Computed values

oxygen interstitial close to the amorphous ZrO$_{2}$/amorphous Al$_{2}$O$_{3}$ interface, 5.1 Å into the amorphous Al2O3 from interface 2, bonded to 2 O at charge +2, bonded to 3 Al at charge -2
functional: DFT (r2SCAN)
remark: one site in one model; the defect moves or rebonds away from this site; not converged with the cell's size; the same calculation in HSE06 missed its lab check
(0/-2) charge transition level above the VBM of amorphous ZrO$_{2}$: 1.13 eV